Calculated properties

formula  system  functional  remark  initial-state Bader charge of F (no core hole) [e]  Q_Bader of F (final state, incl. core-hole charge) [e]  core-hole-induced increase in the adsorbate's Bader electron count (overestimates CT)
bare TiN(100)  F atom (bonded to Ti of the surface) of reacted hexafluorobutadiene (split into C4F5 (on Ti) and F (on Ti)), coverage 0.86 per nm²  r2SCAN on r2SCAN+rVV10 geometries  other products may be lower  -0.68  0.00  0.39